Calculated properties

[r²SCAN] Al2MoO6 in P42/mcm: formation enthalpy = -2.6 eV atom⁻¹